Calculated properties

## B2 Mo1 N4 Nb1 W1 Zr3 [No. 38]
DFT-r2SCAN results
magnetic moment: 0.00 μB per atom

## Ga11 O4 Y2 [No. 166]
DFT-r2SCAN results
magnetic moment: 0.00 μB per atom

## N1 Tc1 [No. 127]
DFT-r2SCAN results
magnetic moment: 0.00 μB per atom

## Nd1 Sb1 Ti5 [No. 107]
DFT-r2SCAN results
remark: 4f moments left out
magnetic moment: 0.00 μB per atom

## AlC [P42/mnm]
r2SCAN+rVV10 results
magnetic moment: 0.00 μB per atom

## Al1 C1 Fe2 [No. 166]
DFT-PBEsol results
magnetic moment: 0.00 μB per atom

## Fe1 Nb1 Rh2 [No. 139]
DFT-r2SCAN results
magnetic moment: 0.00 μB per atom

## Rh3Sn [Pm-3m]
DFT-r2SCAN results
magnetic moment: 0.00 μB per atom